{"compound": "bare Cu(111) versus α-cristobalite SiO2(101) with 4.9 OCH3 per nm²", "system": "initial uptake of HfCl4 with no inhibitor, precursor partial pressure 10 Pa", "method": "transition-state theory on optB88-vdW//r²SCAN+rVV10 (no better than guessing on published processes)", "remark": "r2SCAN+rVV10 missed its lab check on sticking probabilities; first steps on ideal surfaces, not a film's selectivity; the limits are for a further step that takes 1 s or no time; this approach missed its lab check on selectivity; uptake on methoxylated cristobalite may be too high", "lower limit of log10 of the uptake rate on Cu(111) over that on methoxylated cristobalite (150 °C)": 2.7, "lower limit of log10 of the uptake rate on Cu(111) over that on methoxylated cristobalite (250 °C)": 0.2, "lower limit of log10 of the uptake rate on Cu(111) over that on methoxylated cristobalite (350 °C)": -1.4, "upper limit of log10 of the uptake rate on Cu(111) over that on methoxylated cristobalite (150 °C)": 25.1, "upper limit of log10 of the uptake rate on Cu(111) over that on methoxylated cristobalite (250 °C)": 23.9, "upper limit of log10 of the uptake rate on Cu(111) over that on methoxylated cristobalite (350 °C)": 23.1}